Computed values

wurtzite cadmium monosulfide [P6₃mc, #186], Mg-for-Cd substitution (Mg(Cd)), on 1 of 18 sublattice sites | GGA-PBE (remark: doubtful: it includes the strain energy of another functional's geometry) | ΔE_sub: -1.57 eV
strontium dichloride, (010) slab, around 13 angstroms thick, outermost chlorine swapped out for bromine | HSE06 hybrid DFT | ionization potential (IP): 8.03 eV
GeBiSbTe₄ [P2₁/m, #11], two-dimensional structure, 2 layers thick | DFT-LDA | CBM depth below vacuum: 4.46 eV
chalcopyrite AgAlS2 [I-42d], (110) surface, 9.9 Å film | HSE06 hybrid DFT | computed band gap: 3.14 eV [measured: bulk AgAlS2 (chalcopyrite, I-42d): band gap 3.13 eV]
Sn₃CSi₈ [Cm, #8] | GGA-PBEsol | GH: 52.82 GPa | Young's modulus (Voigt–Reuss–Hill average): 131.1 GPa | highest Gamma-point phonon wavenumber of the calculated cell: 696.1 cm-1 | ΔH_mix relative to SnSi₂ (Cm) and CSi₂ (Cm): 12.72 meV atom⁻¹ | Poisson's ratio (Voigt–Reuss–Hill average): 0.241 | vL (polycrystal): 6.298 km/s
Hf₂SnS₆ [C2/m, #12] | rev-vdW-DF2 | computed smallest valence-to-conduction band gap at the same k-point: 1.267 eV
Ge₂Si₃(100) surface [C2/m, #12], H-passivated thin film, t = 17.1 Å | GGA-PBE | computed smallest valence-to-conduction band gap at the same k-point: 0.851 eV
Sn₃Ge₂SiN₈ [C2/m, #12], neutral Si antisite on the Sn site (Si(Sn)) (6-fold site), cell size N_atoms = 28 | GGA-PBEsol | mean outward relaxation of the nearest neighbours around the defect: -0.177 Å | largest displacement magnitude among host-lattice atoms: 0.197 Å
corundum-type diindium trioxide [R-3c, #167], neutral vacant O site (Vac(O)), 40-atom host supercell, O-rich regime | r2SCAN+D3(BJ)-ATM | formation enthalpy: 4.28 eV
Cd₃SeTe₂ [Cm, #8] | r2SCAN meta-GGA | cell volume per atom: 33.1 Å3/atom
Ga₂AsP [P3m1, #156], neutral P antisite on the As site (P(As)) (site 1 of 3), cell size N_atoms = 36 | GGA-PBEsol | mean outward relaxation of the nearest neighbours around the defect: -0.066 Å | largest displacement magnitude among host-lattice atoms: 0.067 Å
Ga₂Al₃B₃N₈ [Pm, #6] | GGA-PBEsol | εs: 11.8
MgLiBi(110) surface [F-43m, #216], 9.2 Å thick layer | r2SCAN meta-GGA (remark: doubtful: the cells may differ in a second way, such as a distortion that only some of them made, so their differences needn't come from the stated change) | ionization potential (IP): 4.28 eV
HgZnO₂(11-20) surface [P3m1, #156], 6.8 Å thick layer | PET-OMAD-S (machine-learned potential) | γ_surf: 0.41 J/m²
TaReS₄ [Pm, #6], two-dimensional structure, 3 layers thick | PBE+D3(BJ) | avg. NN distance rNN: 2.402 Å | thickness between the outermost atoms: 15.30 Å | average interlayer spacing: 6.052 Å
PdCuSn2 [Pnnm], (010) surface, 3.5 Å film | GGA-PBEsol | γ_surf: 0.95 J/m²
Si2CGe [P3m1], (11-20) surface, 10.3 Å film | SCAN | DOS near EF (about ±0.2 eV): 0.155 states/eV per atom
TiAl₂ [Cmmm, #65], neutral vacant Al site (Vac(Al)) (site 3 of 3), cell size N_atoms = 36 | GGA-PBE | DOS near EF (about ±0.4 eV): 0.570 states/eV per atom
PbCdSTe [R3m] | GGA-PBE | E_form: -0.40 eV/atom
Y₅Si₃ [P6₃/mcm, #193], Bi-for-Si substitution (Bi(Si)), dopant: Bi, 8.33% | r2SCAN meta-GGA | lattice parameter a: 8.508 Å | length of lattice vector c: 6.400 Å | mean distance between the dopant and its 11 nearest neighbours: 3.300 Å | atomic volume change ΔΩ/Ω0: 1.374 %
Mo₄Te₇Se, two-dimensional structure | GGA-PBE (remark: doubtful: the cell and its end members may not have kept one structure) | mixing enthalpy ΔH_mix with respect to MoSe₂ and MoTe₂ in the same 2D structure: 4.590 meV atom⁻¹
Zn₂Al₅ [C2/m, #12] | DFT-LDA | DOS near EF (about ±0.4 eV): 0.352 states/eV per atom
TaNbW₂CN₃ [P4mm, #99] | PET-OMAD-S (machine-learned potential) | ΔH_mix relative to TaNb₃CN₃ (P4mm) and TaW₃CN₃ (P4mm): 46.24 meV atom⁻¹
CdZnS₂ [P3m1, #156] | r2SCAN meta-GGA | lattice parameter a: 3.965 Å | length of lattice vector c: 6.579 Å
ScYO₃ [C2/m, #12], neutral Y antisite on the Sc site (Y(Sc)), 30-atom simulation cell, with respect to the elemental phases | GGA-PBEsol | formation enthalpy: 0.08 eV
MgCuSn(110) surface [F-43m, #216], 8.7 Å thick layer | rev-vdW-DF2 | work function φ: 4.37 eV
InAlN₂ [R3m, #160], Sn-for-In substitution (Sn(In)), on 1 of 7 sublattice sites | MACE-MPA-0 (machine-learned potential) | ΔE_sub: -0.37 eV
GaAlBAs3 [P3m1], (11-20) surface, 5.8 Å film | GGA-PBE | CBM depth below vacuum: 4.18 eV
Ga₃AlAs₂Sb₂(11-20) surface [P3m1, #156], 4.2 Å thick layer | SevenNet-0+D3(BJ) (machine-learned potential) | γ_surf: 0.56 J/m²
carborundum [Cmmm, #65], neutral F at an interstitial site (Fᵢ), 28-atom host supercell, C-rich regime | PET-MAD-S 1.6+D3(BJ) (machine-learned potential) | formation enthalpy: -2.03 eV
W₂MoS₉ [Cmmm, #65] | GGA-PBEsol | cell volume per atom: 27.3 Å3/atom
Zr₃Ga₂(100) surface [P4/mbm, #127], 3.6 Å thick layer | DFT-LDA | work function φ: 4.05 eV